Calculated properties

## Ti substituting for Co at the coincidence interface of Si-terminated CoSi2(111) with β-Si3N4(0001), one solute atom per 0.49 nm², matched at 4:1 surface cells, rotated by 0°, Si3N4 strained by -1.2% and -1.2%
PBEsol results
remark: not checked against measurements; an idealized interface, with no sites tried inside the Si3N4; depends on the coverage, as the cell is narrow
segregation energy from its most stable form, off the lattice sites beside an empty Co site, in bulk CoSi2 (negative if bound) (most stable site): -0.42 eV

## Ti substituting for Co at the coincidence interface of Si-terminated CoSi2(111) with two sheets of graphene, substituting for Co 1.7 Å from the interface plane, one solute atom per 1.10 nm², matched at 3:7 surface cells, rotated by 10.9°, graphene strained by 0.1% and 0.1%
r2SCAN+rVV10 results
remark: not checked against measurements; an idealized interface, with no sites tried inside the graphene; a lower, rearranged form isn't counted
segregation energy from its most stable form, off the lattice sites beside an empty Co site, in bulk CoSi2 (negative if bound): -0.25 eV